DFT results

Task: estimate the r²SCAN + SOC result for mobile holes (h⁺) in Ag<sub>2</sub>In<sub>2</sub>Se<sub>3</sub>S (space group C2) (remark: The undoped crystal's own electrons and holes change the coefficient by 10 μV/K or more up to 10¹⁸ per cm³ at 600 K and up to 10¹⁹ at 900 K, and the second set's often at heavier doping and lower temperature too. Those values, of which some even have their sign reversed, hang on the gap, and on giving electrons and holes the same relaxation time. r2SCAN usually makes a gap too narrow. HSE06 gives these bands a gap of 1.15 eV).
Answer: Seebeck coefficient at 300 K and a carrier concentration of 1e+18 cm⁻³ 442 μV/K, Seebeck coefficient at 300 K and a carrier concentration of 1e+19 cm⁻³ 258 μV/K, Seebeck coefficient at 300 K and a carrier concentration of 1e+20 cm⁻³ 129 μV/K and Seebeck coefficient at 300 K and a carrier concentration of 1e+21 cm⁻³ 61 μV/K